Computed values

optB88-vdW//rev-vdW-DF2 gives ScI3* dissociation to ScI2* and I* on the Al/Sc-terminated Al3Sc(111) surface at a preadsorbed Al coverage of 16.4 nm⁻² (1.16 nm² cell) (remark: the same calculation in rev-vdW-DF2 missed its lab check on clean surfaces' barriers; the barrier may be too high, as the path starts above the reactants' lowest state; the saddle has no imaginary mode on a rigid slab; the surface itself rearranges; the saddle is mainly another motion than the bond's breaking) an ETS − E(gas-phase reactant) of -2.53 eV and a transition-state energy relative to that on the clean surface, both referenced to the gas phase of 0.41 eV.

PBEsol predicts that the C54 TiSi2(001)/TaN(0001) (WC type, Ta-terminated) coincidence interface with P at a substitutional Ti site (one solute atom per 1.38 nm², matched at 7:19 surface cells, rotated by 4.2°, TaN strained by -1.2% and -1.8%, with a the shortest axis and c the longest) (remark: not checked against measurements; an idealized interface, with no sites tried inside the TaN) has a minimum segregation energy over all sites, relative to a substitutional site in bulk TiSi2 (negative if bound) of -3.27 eV.

r2SCAN on r2SCAN+rVV10 geometries gives one H2O molecule in amorphous MgAl2O4 (at one cell's bottleneck, centred 1.65 Å from the nearest atom of the undisturbed glass, closest contact H to O 1.27 Å) (remark: not checked against measurements; a learned potential made the glass; bonds of the glass change; for the intact gas, which may also react with the glass; the gas reacts beyond the saddle) an activation energy for permeation, from the gas phase to the top of the easiest path through the glass of 2.18 eV and a diffusion barrier (highest point on the lowest-barrier path through the glass, relative to the lowest-energy site) of 2.44 eV.

HSE06-D3(BJ)//r2SCAN+rVV10 gives the etch step (*Ge)(*GeF)GeF2 + H(g) → (*GeF)GeHF2 + *Ge• (H• breaking the Ge-Ge back bond; once the site has reacted with 1 F2) on Ge(110) covered by 1 ML F (one per top Ge atom) (1.36 nm² cell) (remark: not checked against measurements) a reaction energy ΔEr from the isolated reactants to the product of -1.98 eV.

r2SCAN+rVV10//rev-vdW-DF2 gives the elementary step CH3CH(CH3)NCHCH3* → CH3CH(CH3)NCCH3* + H* on the Al/Cu-terminated θ-CuAl2(101) surface (remark: the same calculation in rev-vdW-DF2 missed its lab check) a barrier height from the adsorbed reactant to the transition state of 0.74 eV and an ETS − E(gas-phase reactant) of -0.68 eV.

r2SCAN predicts that Cu on Al's site at the Al core of the 30° Shockley partial in AlP [F-43m] (Burgers vector 1/6⟨112⟩, line along ⟨110⟩, glide plane (111), core structure: glide set, with its core atoms paired along the line, one defect per 15.5 Å of line) (remark: not checked against measurements) has a +1/0 charge-state transition energy in the bulk crystal, away from the dislocation, referenced to the bulk valence band edge of 0.10 eV, a 0/-1 charge-state transition energy in the bulk crystal, away from the dislocation, referenced to the bulk valence band edge of 0.54 eV and a -1/-2 charge-state transition energy in the bulk crystal, away from the dislocation, referenced to the bulk valence band edge of 1.17 eV.

r2SCAN predicts that polar orthorhombic HfO2 (No. 29) with 3.12% of the anions replaced by N and 1.56% of the O sites vacant to balance charge ((111) film at +2% biaxial strain, Hf32O61N2 cell, uniform polarization reversal with the polar and spacer layers swapping roles) (remark: not checked against measurements) has a ΔE(reversed − initial), same dopant site occupancy of 23.2 meV per formula unit and a c-axis spontaneous polarization, half the polarization change on switching of 43.3 μC cm⁻².

r2SCAN gives the N_O–Ta_Sn pair in rutile SnO2 [P42/mnm, #136] (in its lowest form at each charge) (remark: not checked against measurements) a relaxation volume ΔV_rel of the 0 charge state of -0.1 Å^3, a dE_f/dε for biaxial strain in the (001) plane, tension positive, q = 0 of -10 meV/% and a formation energy change per unit tensile strain under [100] uniaxial stress, defect charge 0 of -2 meV/%.

transition-state theory on RPBE with PBEsol's prefactor gives a single Ag adatom at a close-packed step of V(110) (remark: the same calculation in r2SCAN+rVV10 missed its lab check on barriers) an edge-diffusion jump rate per path along the base of the step at 25 °C of 3.5e+09 s⁻¹, an edge-diffusion jump rate per path along the base of the step at 100 °C of 1.2e+10 s⁻¹ and an edge-diffusion jump rate per path along the base of the step at 250 °C of 4.9e+10 s⁻¹.

r2SCAN+rVV10 predicts that the reaction Sn(NMe2)4 → Sn(NMe2)3* + NMe2* (dissociative adsorption) on bare Si(100) in the buckled-dimer p(2×2) phase (1.18 nm² cell) has a ZPE correction to E_ads (before reaction) of 0.00 eV and a zero-point correction to the reaction energy from the separated reactants to the product of 0.05 eV.

rev-vdW-DF2 gives SiH3SiHSiH3 on Ru/Si-terminated CsCl-type RuSi(110) precovered with 12.3 O atoms per square nanometre (0.97 nm² cell) (remark: the surface itself rearranges; the layer rearranges into a lower form than its reference; the search may have missed a lower arrangement of the layer; may include a further rebuilding of the surface) a minimum bond length from adsorbed-species silicon to surface ruthenium of 2.51 Å, a shortest bond between an Si atom of the adsorbate and an Si atom of the surface of 2.62 Å, a minimum bond length from adsorbed-species hydrogen to surface ruthenium of 1.78 Å, a longest intra-adsorbate Si-H bond length of 1.64 Å and a max. Si-Si bond length (adsorbate) of 2.39 Å.

PBEsol gives the band of the umbrella of CH3 bonded to C (one mode per cell) at the reacting site after the step Pt(MeCp)Me3 → Pt(MeCp)Me2* + Me* on uncovered (110) face of molybdenum (1.1 nm² cell) (remark: not checked against measurements; other bonds also changed, which the equation doesn't show; the product may have lower forms) an infrared band strength per cell for out-of-plane polarisation of 1.4 km/mol.

RPBE//rev-vdW-DF2 gives the reaction Ni(Me-amd)2* → Ni(CH3NC(CH3)NCH2)(Me-amd)* + H* on Al/Ni-terminated NiAl(110) precovered with 12.2 Al per nm² (1.64 nm² cell, Me-amd: N,N'-dimethylacetamidinate) (remark: the surface itself rearranges; the clean surface was searched harder than the layer; it binds differently on the clean surface) a transition-state energy relative to that on the clean surface, both referenced to the gas phase of -1.60 eV.

optB86b-vdW on r2SCAN geometries predicts that the point defect In_i in TaB2 [P6/mmm, #191] (remark: not checked against measurements; it pushes an atom of B off its site) has an E_sol(In) vs. bulk In of 12.29 eV.

r2SCAN gives P on In's site next to Si on In's site in zinc-blende InP [F-43m] (in its lowest form at each charge) a lowest eigenvalue of the elastic dipole tensor in charge state +1, with the Fermi level at the VBM (positive for lattice expansion) of -17.3 eV, an elastic dipole P_mid (intermediate eigenvalue, positive for outward expansion of the crystal), charge +1, EF = VBM of -16.1 eV and a P_max(q = +1, EF = E_VBM), largest eigenvalue of the elastic dipole tensor (positive = expansion) of 1.5 eV.

harmonic transition-state theory on rev-vdW-DF2 gives H2O* → OH* + H* on Ir(211) at a MeCp precoverage of 1.6 nm⁻² (1.82 nm² cell) (remark: this method missed its lab check on clean surfaces' barriers; any barrier to entering the layer is left out) a log10(reaction probability per collision from the gas) at 300 °C, site blocking by the layer ignored of -1.2.

HSE06 gives the point defect Cr_i in Si2CN4 [Aea2, #41] (remark: a lower state may be missing; less sure for a partly filled d or f shell; the host's gap may be too narrow; this method missed its lab check) a (+1/+2) thermodynamic transition level above the valence band edge of 2.47 eV, a (+1/+2) thermodynamic transition level below the conduction band edge of 3.31 eV, a (0/+1) thermodynamic transition level above the valence band edge of 3.34 eV and a (0/+1) thermodynamic transition level below the conduction band edge of 2.45 eV.

r2SCAN+rVV10 predicts that Mg at the coincidence interface of Rh(111) with two sheets of graphene (one solute atom per 0.81 nm², matched at 13:16 surface cells, rotated by 13.9°, graphene strained by -1.6% and -1.6%) (remark: not checked against measurements; an idealized interface, with no sites tried inside the graphene; the host has moments that may be an artifact) has a free-surface segregation energy from a substitutional site in bulk Rh (negative if bound) (solute on the graphene fracture surface) of 2.39 eV.

rev-vdW-DF2 predicts that an ordered monolayer of the phosphonic acid C8H19O3P (R-PO(OH)2 → RPO3H* + H*, R = octyl, H* on a surface anion) on clean RuO2(110) (3.4 molecules per nm², 2 per cell) (remark: this kind of calculation missed its lab check; r2SCAN+rVV10's magnetism here may be an artefact; such changes were mostly too negative; without spin, though the layer may be magnetic) has a work function difference (coated minus uncoated) of -0.35 eV.

HSE06 on r2SCAN geometries gives a Ga atom (bonded to 5 O; to 4 O without the defect; 3.79 Å from the defect) at an O vacancy with two H 3.9 and 4.1 Å away (charge 0; as two H on metals; the missing O was bonded to 3 Ga; the metals nearest to the vacant site are Ga at 2.1 Å, Ga at 2.1 Å, Ga at 2.8 Å, Ga at 2.9 Å and Ga at 2.9 Å) in amorphous oxide of In and Ga in the atomic ratio 1:5 (remark: such values missed their lab check; a learned potential made the glass; includes a lasting rearrangement of the glass) a nuclear quadrupole coupling constant C_Q of ⁷¹Ga of 16.7 MHz.

r2SCAN gives a Zn atom (bonded to 4 O; 3.65 Å from the defect) at interstitial H (charge -1; as a hydroxyl; nearest metals Zn at 2.5 Å, Ga at 2.6 Å, Ga at 2.6 Å, Zn at 2.7 Å and Zn at 2.9 Å) in amorphous oxide of Ga and Zn in the atomic ratio 1:1 (remark: not checked against measurements; a learned potential made the glass; metals trap two of the electrons; without the cell's charged background, about 0.2 eV higher per unit of positive charge; with the core hole its sign may differ) a Zn 1s BE shift (initial state only) vs. mean Zn BE of the defect-free film of -0.10 eV and an initial-state contribution to the Zn 1s binding energy shift, referenced to the same atom with no defect present of 0.02 eV.

PBE0-D3(BJ)/SMD//B3LYP-D4 predicts that Ga–Sb bond cleavage in GaCl2(H2O)-SbH2 (a cluster model of GaSb) by OH⁻ in aqueous solution (3 further explicit waters, etchant at 1 mol/L, hydrolysis) (remark: this method missed its lab check; includes the metal's uptake of water; the metal may hold too few waters) has a Gibbs free energy of association of the separated reactants into the reactant complex at 25 °C of -61.9 kJ/mol, a free energy ΔG at 25 °C of the first activated complex, in which Ga-O forms as Ga-Sb breaks, taking the separated reactants as zero of 36.9 kJ/mol, a Gibbs energy of the intermediate relative to the separated reactants, with the bond broken and no new group other than water on the metal, 25 °C of 19.4 kJ/mol, a ΔG(separated reactants → TS2) at 25 °C (H transfer) of 24.8 kJ/mol and a ΔG of the product complex vs. separated reactants (25 °C) of -38.1 kJ/mol.

HSE06 predicts that a single oxygen vacancy near the interface between (100)-oriented orthorhombic Hf0.5Zr0.5O2 and the amorphous Al2O3 beneath it (5.1 Å into the amorphous Al2O3 from interface 2, at a site bonded to 3 Al, Fermi level at the VBM of orthorhombic Hf0.5Zr0.5O2, against O2 molecules) (remark: one site in one model; not checked against measurements) has a defect formation energy in charge state +1 of 3.24 eV and a defect formation energy in charge state 0 of 6.43 eV.

HSE06 on r2SCAN geometries gives an O atom (bonded to 1 In and 2 Ga at 1.82 to 2.18 Å) in a-In–Ga–Zn–O with cation ratio In:Ga:Zn = 1:2:1 (defect-free, quenched sample 5) (remark: such values missed their lab check; a learned potential made the glass) a ¹⁷O C_Q of 5.42 MHz.

r2SCAN+rVV10 gives α-quartz SiO2(10-10) with 7.6 vicinal silanols per nm², after adsorbing 6.1 HCl per nm² (1.31 nm² cell) (remark: from a provisional projection) an average H–Cl ICOHP of added H bonded to 1 Cl of -7.44 eV and a mean ICOBI per H–Cl bond, added H with 1 Cl neighbors of 0.82.

r2SCAN+rVV10 predicts that a SnSe2-supported ZrSSe layer (Se-Zr-S upward) in AbC BaC registry (sites lettered from the bottom, anions in capitals, strained to a common lattice) (remark: not checked against measurements) has an E_VBM − E_vac(top) at 0.24 of the way from Γ to M of -6.228 eV, a contribution of layer 1 from the bottom to the valence band maximum of 99 %, a contribution of layer 2 from the bottom to the valence band maximum of 1 %, a M-valley conduction band edge Ec relative to the vacuum level on the upper side of -5.185 eV, a layer-projected weight of the conduction band minimum (CBM) on layer 1 from the bottom of 99 % and a layer-projected weight of the conduction band minimum (CBM) on layer 2 from the bottom of 1 %.

PBE0-D3(BJ)/SMD//B3LYP-D4 predicts that the attack of water on silicon (modeled by the Si(SiH3)2F-H cluster), aided by NH3(aq), with rupture of the Si–H bond (3 further explicit waters, etchant at 1 mol/L, associative path) (remark: this method missed its lab check) has a Gibbs free energy of association of the separated reactants into the reactant complex at 25 °C of 22.8 kJ/mol, a G(TS1) − G(separated reactants) for Si–O bond formation with H transfer at 25 °C of 22.7 kJ/mol, a Gibbs free energy of the intermediate (adduct) relative to the separated reactants at 25 °C of 17.3 kJ/mol, a ΔG(TS2, Si–H cleavage + H transfer) vs. separated reactants at 25 °C of 42.8 kJ/mol and a ΔG of the product complex vs. separated reactants (25 °C) of -61.4 kJ/mol.

r2SCAN predicts that the Cl_O–V_Cu pair in cuprite Cu2O (in its lowest form at each charge) (remark: the supercell may bias an open shell's anisotropy; not checked against measurements) has a (dE_f/dε_∥)_min over orientations, (001) biaxial strain, tension positive, q = -1, EF = E_VBM of 12 meV/%, a largest (most positive) strain derivative of the formation energy among defect orientations, (001) biaxial tension, charge state -1, Fermi level at the valence band maximum of 19 meV/%, a strain sensitivity of the defect formation energy under [110] uniaxial tensile stress, signed minimum over orientations (q = -1, Fermi level at VBM) of -10 meV/% and a max ∂E_form/∂ε for [110] uniaxial stress, tension positive, maximum taken over orientations, charge state q = -1, εF = VBM of 15 meV/%.

r2SCAN gives a Zn atom (bonded to 4 O and 1 H; to 4 O without the defect; 1.79 Å from the defect) at interstitial H (charge -1; as H on metal; nearest metals Zn at 1.6 Å, Zn at 1.8 Å, Zn at 3.0 Å, Zn at 3.6 Å and Ga at 3.7 Å) in amorphous In-Ga-Zn oxide (In:Ga:Zn = 3:1:2) (remark: not checked against measurements; a learned potential made the glass; usually not the lowest form at this charge; includes a lasting rearrangement of the glass; without the cell's charged background, about 0.2 eV higher per unit of positive charge; with the core hole its sign may differ) a Zn 1s BE shift (initial state only) vs. mean Zn BE of the defect-free film of 0.22 eV and an initial-state contribution to the Zn 1s binding energy shift, referenced to the same atom with no defect present of 0.07 eV.

r2SCAN ΔSCF on r2SCAN+rVV10 geometries predicts that a Cl atom (bonded to Al, and to Zr of the surface) of intact adsorbed AlCl3 on hydroxylated monoclinic ZrO2(-111), with 4.5 bridging OH per nm² (coverage 0.75 per nm²) (remark: not checked against measurements; a bond of the surface opens) has a Cl 2p3/2 core-level shift (CLS) from the line of Cl bound to Al in gas-phase AlCl3 of -2.91 eV, an initial-state contribution to the Cl 2p3/2 core-level shift relative to Cl bonded to Al in gas-phase AlCl3 of -1.32 eV and a final-state relaxation contribution to the Cl 2p3/2 chemical shift from chlorine bonded to aluminum in the free AlCl3 molecule of -1.59 eV.

r2SCAN predicts that PdSi [Pnma, #62] (MnP-type structure, axes b < a < c, in shear on (101) along [010], other stresses relaxed) has a shear-induced dilatation at 1.4% shear strain of 0.0 %, a shear-induced dilatation at 3.5% shear strain of 0.1 %, a shear-induced dilatation at 7% shear strain of 0.3 %, a shear-induced dilatation at 10.5% shear strain of 0.7 %, a shear-induced dilatation at 12.2% shear strain of 0.9 % and a shear-induced dilatation at 14% shear strain of 1.1 %.

r2SCAN+rVV10 predicts that a C atom (in C9H17N2Zr; bonded to H, 2 C and Zr; one of 5 alike) of the adsorbed product of the step O-H* + ZrCp(NMe2)3 → O-Zr(C5H5)(NMe2)2* + HNMe2 on hydroxylated (010) surface of β-Ga2O3 with OH densities of 5.8 nm⁻² (terminal) and 5.8 nm⁻² (bridging) (coverage 0.73 per nm²) (remark: the product may have lower forms) has a bond length d(C-H) of 1.08 Å, a d_C-C of 1.41 Å, a bond length d(C-Zr) of 2.58 Å and a Δz above the uppermost heavy atom of the adsorbate-free surface of 0.7 Å.